DFT results

Q: What does HSE06 give for an O dangling bond (backed by one Si) with added F near the interface of SiO2 on Si(001) (model 3) (5.4 Å into the amorphous SiO2 from interface 1) (remark: one site in one model; the site was built around H, so may be tight; a lower structure may be missing; the passivant doesn't stay bonded at the defect; the defect moves or rebonds away from this site; not checked against measurements)?
A: The binding energy of F relative to an interstitial F 5.2 Å into the amorphous SiO$_2$, E$_F$ at the valence-band maximum of Si (positive = bound) is -0.12 eV, the F binding energy (positive if bound) relative to interstitial F 5.2 Å into amorphous SiO$_2$, Fermi level at mid-gap of Si is -0.69 eV and the E$_B$ for F relative to F_i 5.2 Å into a-SiO$_2$ (E$_F$ at Si CBM, E$_B$ > 0 bound) is -1.25 eV.